First-principles data

Crystal	Symmetry	Functional	Remark	ω<sub>max</sub>(Γ) [cm^-1]
InNa2AgO2	I4mm	PBE	without LO-TO splitting	495
argentic oxide	P4<sub>2</sub>/mmc, No. 131	PBEsol	without LO-TO splitting	477